DFT results

1. aqueous [VO(C2H6O7P2)(H2O)3] complex, octahedral, doublet, ligand bound by 2 phosphoryl O, protonated at alcohol O and phosphoryl O ×2; ligand, in any protonation state: 1-hydroxyethane-1,1-diphosphonate: B3LYP-D4/C-PCM with 12 explicit outer waters mean coordination bond length ⟨V–O(phosphoryl)⟩ 1.958 Å, average V–O distance to the oxo ligands 1.597 Å, mean V–O(aqua) distance 2.164 Å, number of hydrogen bonds accepted from the solute by outer-shell water molecules 8, count of accepted hydrogen bonds from outer-sphere water 7